Computed values

r2SCAN gives diffusion of the pair of substitutional Cl and a vacancy on Si sites along the coincidence interface of C54 TiSi2(001) with Si-terminated 3C-SiC(111) (supercell of 3:7 surface unit cells, 10.7° in-plane rotation, 1.6% and 1% strain applied to SiC, indexed with a < b < c) (remark: this method missed its lab check; an idealized interface) a segregation energy from the same defect in bulk TiSi2 (negative if bound) of -3.00 eV.
HSE06 ΔSCF on r2SCAN+rVV10 geometries gives a C atom (in C5H3F6O2; bonded to H, O and 2 C) of reacted hexafluoroacetylacetone (enol) (turned into C5H3F6O2 (with H from the slab, on Si)) on H–Si(110) (one Si–H bond per top-layer atom) (θ = 0.80 nm⁻²) (remark: its lab check passed, but had no case like this; other products may be lower) a core-level C 1s binding energy (from the vacuum level of the adsorbate-free surface, calibrated to one measured line) of 292.14 eV.
ωB97M-V//r2SCAN+rVV10 predicts that the ligand transfer F* + AlCl(CH3)2 → CH3* + AlFCl(CH3), which hands CH3 to a top Al atom (originally bonded to 3 O and 3 F; already with 1 CH3 in place of as many F) on fluorinated α-Al2O3(0001), θ(F) = 15.3 nm⁻² (1.37 nm² surface cell) (remark: not checked against measurements; a surface atom is also pulled from its site; other bonds change too) has a reaction energy (from the separated reactants to the adsorbed products, before desorption) of 0.37 eV.
PBEsol predicts that IrAl3 (P63/mmc) (Na3As-type, (0001)[-12-10] shear, other stress components relaxed) has a true shear stress (at 1.4% shear strain) of 0.76 GPa, a true shear stress (at 3.5% shear strain) of 1.88 GPa, a true shear stress (at 7% shear strain) of 3.67 GPa, a true shear stress (at 10.5% shear strain) of 5.34 GPa, a true shear stress (at 14% shear strain) of 6.97 GPa and a true shear stress (at 17.5% shear strain) of 8.22 GPa.